Computed values

crystal	system	method	remark	average energy of the spin-majority Nb d-derived level within the conduction band, referenced to the valence-band maximum [eV]	low-energy edge of the majority-spin niobium d level in the conduction band, referenced to the valence band top [eV]	E_top(majority-spin Nb d, CB) − E_VBM [eV]	occupancy of the Nb d level in the conduction band, majority spin [%]	localisation on the Nb atom of the majority-spin Nb d band in the conduction band [%]
MgZnO2 (Pmc2₁) with 6.25% Nb substitution for Mg (1.3×10²¹ cm⁻³)	ordered alloy, neutral dopants in a periodic supercell, undoped r2SCAN lattice parameters, without SOC	HSE06 on r2SCAN geometries	not checked against measurements	6.53	6.29	6.96	0.0	56